MS-B86bl run on BaPb2Te3 (#164) finished: volume = 38.0 Å³/atom
MACE-MPA-0 (machine-learned potential) run on La2Ni3Ge (#187) finished: shear modulus (Hill average) = 23.90 GPa, Young's modulus (Hill average) = 65.28 GPa, elastic constant C11 = 123.5 GPa, elastic constant C12 = 82.53 GPa, elastic constant C13 = 59.22 GPa, elastic constant C33 = 95.67 GPa
HISS run on Mn2Ge (#194) finished: density of states within about 0.2 eV of the Fermi level = 0.460 states/eV per atom, spin polarisation near the Fermi level = -39.02 %, largest spin moment on one atom = 4.504 μB
r2SCAN meta-GGA run on Ga4BP5 (R3m) finished: lowest optical phonon at the zone centre (negative if imaginary) = 65.02 cm⁻¹
DFT (PBEsol) run on SrRhGeSi2 (#107) finished: density of states within about 0.2 eV of the Fermi level = 0.365 states/eV per atom, shear modulus (Hill average) = 43.70 GPa, Young's modulus (Hill average) = 114.7 GPa, elastic constant C11 = 140.2 GPa, elastic constant C12 = 78.23 GPa, elastic constant C13 = 77.33 GPa
r²SCAN+SOC run on TiRh7 (#225), +3% biaxial strain in the (001) plane finished: density of states within about 0.2 eV of the Fermi level = 0.925 states/eV per atom, energy relative to the unstrained cell = 29.89 meV/atom, mean in-plane stress, positive in tension = 10.93 GPa
HISS+SOC run on Mg4RhPd2Au (#166) finished: calculated band gap = 0.00 eV
PET-OMat-S (machine-learned potential) run on MoPt3 (#221) finished: volume = 15.6 Å³/atom